At the HISS level, interstitial O near the interface of Al2O3 on cation-terminated In0.5Ga0.5As(001) (0.7 Å into the In0.5Ga0.5As from interface 2, the lower cation-terminated (001) face of In0.5Ga0.5As against Al2O3, bonded to 1 As + 1 In at charge +2, bonded to 1 Al + 1 Ga + 1 In at charge -2) (remark: one site in one model; a metastable level in HSE06; includes a wider rearrangement of the stack; the defect moves or rebonds away from this site; not converged with the cell's size; a charge may be bound only by the small cell; its depth differs with its charge; the same calculation in HSE06 missed its lab check) shows a trap energy ET − EV for the -1/-2 transition, with respect to the In0.5Ga0.5As valence band of 0.27 eV.
At the r2SCAN level, interstitial H in the near-interface region of a pseudomorphic In0.5Ga0.5As/InP(001) heterostructure (d = 8.9 Å from interface 1 into In0.5Ga0.5As, 1 As bond(s) for q = +1, 1 Ga bond(s) for q = -1) (remark: one site in one model; one charge is only metastable; the same calculation in HSE06 missed its lab check) shows a trap energy ET − EV for the +1/0 transition, with respect to the In0.5Ga0.5As valence band of 0.81 eV, a trap energy ET − EV for the +1/-1 transition, with respect to the In0.5Ga0.5As valence band of 0.53 eV and a trap energy ET − EV for the 0/-1 transition, with respect to the In0.5Ga0.5As valence band of 0.24 eV.